First-principles data

formula & symmetry & case & method & remark & result \\
\hline
HgCd3S4 & Amm2 & - & PBEsol+D3 & doubtful: it includes the strain energy of another functional's geometry & energy of formation -0.58 eV per atom \\
Ti4FeZn & P4/mmm & - & HSE06 hybrid DFT & - & density of states within about 0.4 eV of the Fermi level 0.493 states/eV per atom \\
Mg2RuPt9 & P4/mmm & Ag substituting for Pt (site 3 of 4), 1 in 18 & HSE12 & - & density of states within about 0.4 eV of the Fermi level 0.467 states/eV per atom \\
PbSnSe$_{2}$ & P4/nmm, no. 129 & (100) surface, film 6.5 angstroms in thickness & rev-vdW-DF2 & - & calculated smallest direct gap 0.720 eV \\
Ta3Nb5Pb & Imm2 & - & SevenNet-0 (machine-learned potential) & - & shear modulus (Hill average) 17.96 GPa; Young's modulus (Hill average) 51.87 GPa; highest zone-centre vibration of the computed cell 168.2 cm⁻¹; energy of mixing from Nb8Pb and Ta8Pb in the I4/mmm structure -9.104 meV/atom; Poisson's ratio (Hill average) 0.444; longitudinal speed of sound in a polycrystal 3.869 km/s \\
BaNi$_{2}$SnSb & P4/nmm, no. 129 & (100) surface, film 9.0 angstroms in thickness & HSE06 hybrid DFT & - & work function 3.74 eV \\
IrGe$_{4}$ & P3$_{1}$21, no. 152 & Sc replacing Ir (ScIr), doped with 11.1% scandium & DFT (PBEsol) & - & density of states within about 0.4 eV of the Fermi level 0.297 states/eV per atom \\
Ga$_{2}$In$_{3}$BAsSb$_{5}$ & Pmm2, no. 25 & - & DFT (PBEsol) & - & energy of formation 0.06 eV per atom \\